{"formula": "GaN (0001) bearing three Cl atoms for each four Ga atoms of the top layer", "case": "recoil ejection of N from the surface, single trajectory, N bonded to 4 Ga atoms of the slab and 2.76 Å lower than the highest atom, given 12.44 eV of kinetic energy along the outward normal, 1.05 nm² supercell, T = 0 K", "xc": "r2SCAN molecular dynamics", "N kinetic energy perpendicular to the surface at 4.2 fs [eV]": 11.04, "N kinetic energy perpendicular to the surface at 8.77 fs [eV]": 8.83, "N kinetic energy perpendicular to the surface at 13.06 fs [eV]": 6.79, "N kinetic energy perpendicular to the surface at 19.04 fs [eV]": 4.75, "N kinetic energy perpendicular to the surface at 26.53 fs [eV]": 2.61, "N kinetic energy perpendicular to the surface at 36.09 fs [eV]": 1.40}